First-principles data

Calculations on AlCuPdZr (P-6m2) with r2SCAN meta-GGA yield an avg. Bader charge (Zr) of 1.68 e, an avg. Bader charge (Pd) of -1.87 e, an avg. Bader charge (Cu) of -1.20 e and an avg. Bader charge (Al) of 1.39 e. Calculations on BN3Ti6 (P21/m) with r2SCAN meta-GGA yield an avg. Bader charge (Ti) of 1.27 e, an avg. Bader charge (B) of -1.97 e and an avg. Bader charge (N) of -1.88 e. With r2SCAN+rVV10, we obtain for C4Cl7Ga2O4Rh (P-1) an avg. Bader charge (Ga) of 1.65 e, an avg. Bader charge (Rh) of 0.67 e, an avg. Bader charge (C) of 1.16 e, an avg. Bader charge (O) of -1.13 e and an avg. Bader charge (Cl) of -0.59 e. Calculations on AuBaNaS4Sn (I-4) with r2SCAN+rVV10 yield an avg. Bader charge (Na) of 0.85 e, an avg. Bader charge (Ba) of 1.53 e, an avg. Bader charge (Au) of 0.13 e, an avg. Bader charge (Sn) of 1.56 e and an avg. Bader charge (S) of -1.02 e. Calculations on Ba2MgRh4Sn3 (P-4m2) with r2SCAN meta-GGA yield an avg. Bader charge (Ba) of 1.25 e, an avg. Bader charge (Mg) of 1.49 e, an avg. Bader charge (Rh) of -1.09 e and an avg. Bader charge (Sn) of 0.12 e. With r2SCAN meta-GGA, we obtain for Au2CaP (Cm) an avg. Bader charge (Ca) of 1.49 e, an avg. Bader charge (Au) of -0.59 e and an avg. Bader charge (P) of -0.32 e. Calculations on AsK2Na (P63/mmc) with r2SCAN+rVV10 yield an avg. Bader charge (K) of 0.70 e, an avg. Bader charge (Na) of 0.75 e and an avg. Bader charge (As) of -2.14 e. Calculations on La2Pd4AuSb3 (P-4m2) with r2SCAN meta-GGA yield an avg. Bader charge (La) of 1.65 e, an avg. Bader charge (Pd) of -0.62 e, an avg. Bader charge (Au) of -0.53 e and an avg. Bader charge (Sb) of -0.09 e. With r2SCAN meta-GGA, we obtain for Li2AuTl (F-43m) an avg. Bader charge (Li) of 0.87 e, an avg. Bader charge (Au) of -1.30 e and an avg. Bader charge (Tl) of -0.44 e. With r2SCAN meta-GGA, we obtain for TaVP4 (Cm) an avg. Bader charge (Ta) of 1.54 e, an avg. Bader charge (V) of 1.25 e and an avg. Bader charge (P) of -0.70 e. Calculations on Tl5I4Br (Immm) with r2SCAN+rVV10 yield an avg. Bader charge (Tl) of 0.60 e, an avg. Bader charge (I) of -0.59 e and an avg. Bader charge (Br) of -0.68 e. With r2SCAN meta-GGA, we obtain for LaO6RuSr2 (P21/c) an avg. Bader charge (Sr) of 1.62 e, an avg. Bader charge (La) of 2.07 e, an avg. Bader charge (Ru) of 2.15 e and an avg. Bader charge (O) of -1.24 e. With r2SCAN+rVV10, we obtain for SbSn (Cmcm) an avg. Bader charge (Sn) of 0.22 e and an avg. Bader charge (Sb) of -0.22 e. With r2SCAN+rVV10, we obtain for AgBi2Ca3Sn3 (P-62m) an avg. Bader charge (Ca) of 1.39 e, an avg. Bader charge (Ag) of -0.62 e, an avg. Bader charge (Sn) of -0.40 e and an avg. Bader charge (Bi) of -1.18 e. With r2SCAN meta-GGA, we obtain for Mg4N8Nb3Ta (R-3m) an avg. Bader charge (Mg) of 1.73 e, an avg. Bader charge (Ta) of 2.33 e, an avg. Bader charge (Nb) of 2.09 e and an avg. Bader charge (N) of -1.94 e. With r2SCAN meta-GGA, we obtain for Ba4F4Ga2MnS6 (Cmce) an avg. Bader charge (Ba) of 1.63 e, an avg. Bader charge (Mn) of 1.28 e, an avg. Bader charge (Ga) of 1.31 e, an avg. Bader charge (S) of -1.16 e and an avg. Bader charge (F) of -0.86 e.